Formula  System  Functional  Remark  log10 of the uptake rate ratio of W(110) to SiO2 at 150 °C  log10 of the uptake rate ratio of W(110) to SiO2 at 250 °C  log10 of the uptake rate ratio of W(110) to SiO2 at 350 °C
pristine W(110) compared to a-SiO2 with a surface OH density of 4.1 per nm²  initial uptake of AlCl3 after the inhibitor aniline (100 Pa; a full layer wherever it stays), precursor pressure at the surface 10 Pa  transition-state theory on optB88-vdW//r2SCAN+rVV10 (no better than guessing on published processes)  r2SCAN+rVV10 missed its lab check on sticking probabilities; first steps on ideal surfaces, not a film's selectivity; one patch of a glass that a learned potential made; the reference surface relaxed to a lower form; the slab has a lower form; this approach missed its lab check on selectivity; uptake on SiO2 may be too high; uptake on W(110) may be too high  0.0  0.0  0.0